Computed values

Crystal, Space group, System, Method, Remark, (0/−1) level relative to the valence band maximum [eV], (0/−1) level's depth below the conduction band minimum [eV]
InAl₇N₈, No. 8, "arsenic interstitial, alloy with ordered site occupancies", HSE06, a lower state may be missing; not converged with the cell's size; the host's gap may be too narrow; this method missed its lab check, 3.00, 1.55